At the rev-vdW-DF2 level, the reaction N(CH3)2* → CH3NCH2* + H* on Si-terminated NiSi2(111) (remark: not checked against measurements) shows a ΔE_rxn (species adsorbed separately) of 0.59 eV.
According to r2SCAN ΔSCF on r2SCAN+rVV10 geometries, a C atom (in C4H12NSi; bonded to 3 H and N; one of 2 alike) of the adsorbed product of the step O-H* + SiMe2(NMe2)2 → O-SiMe2(NMe2)* + HNMe2 on hydroxylated α-Al2O3(0001) surface with 15.3 bridging OH groups per nm² (0.73 nm⁻² coverage) (remark: its lab check passed, but had no case like this; the product may have lower forms) has a C 1s core ionization energy (relative to the vacuum level of the surface with no adsorbate, calibrated using one experimental peak) of 290.16 eV.
According to optB88-vdW//rev-vdW-DF2, the reaction TaCp(CO)2* → TaCp(CO)* + CO* on Al-terminated Al3Ta(110) (remark: this method puts whole depositions too far uphill) has a ΔE_rxn (species adsorbed separately) of 0.23 eV.
At the PBE0-D3(BJ)//ωB97X-D3(BJ) level, the gas-phase dissociation RuMe(CO) → Ru(CO) + CH3 (remark: not checked against measurements) shows a bond dissociation energy at 0 K of 2.28 eV.